formula  system  method  remark  result
interstitial Mo impurity in a-Si:H with hydrogen concentration of 10 at.%  charge state +1, averaged over the lowest-energy site in each cell  DFT-r2SCAN  a learned potential made the glass; charge or spin leaves the guest in some cells  net magnetic moment (spin) 1 μB
O_i point defect near the SiO2-on-Si3N4 interface  1.9 Å deep in the amorphous SiO2 measured from interface #1, number of Si bonds 2 for charge +2 e and 2 for charge -2 e  DFT-HSE06  one site in one model; the defect moves or rebonds away from this site  spin-only total magnetic moment of the supercell, charge state +2 0.00 μB; shortest interatomic distance from the O atom to a bonded neighbour, Si, charge state +2 1.591 angstrom; q_IAO(O), charge state +2 -0.91 e